First-principles data

According to r²SCAN+U, K2Mn(SeO4)2·2H2O (P-1) has an rms displacement u$_{rms}$ of K along [100] at T = 298 K of 0.172 Å, a square root of the b-axis mean-square displacement of K at 298 K of 0.131 Å, a K c-axis RMS displacement at 298 K of 0.158 Å, an rms displacement u$_{rms}$ of Mn along [100] at T = 298 K of 0.103 Å, a square root of the b-axis mean-square displacement of Mn at 298 K of 0.118 Å and a Mn c-axis RMS displacement at 298 K of 0.118 Å.
According to DFT (r2SCAN), NaCdIn$_2$(PO$_4$)$_3$ (C2/c, No. 15) (remark: has imaginary modes; without LO-TO splitting) has an ω$_{max}$(Γ) of 1157 cm^-1.
At the r²SCAN+rVV10 level, CsLaS$_2$ (R$\bar{3}$m, No. 166) shows an average vibrational frequency of the cesium atoms of 61 cm^-1, an average vibrational frequency of the lanthanum atoms of 111 cm^-1 and an average vibrational frequency of the sulfur atoms of 193 cm^-1.
According to DFT (r2SCAN), Pd$_5$InS (P4/mmm, No. 123) has a room-temperature resistivity of 41.0 μΩ-cm.